Simulation summary

| Formula | Space group | Case | Theory | ⟨dNN⟩ [Å] | Mean first-shell distance ⟨R⟩ for the Cl site [Å] |
|---|---|---|---|---|---|
| TlAgMnSnCl6 | R3 | on the lattice of TlAgMnSnBr6 | r2SCAN | 2.670 | 2.917 |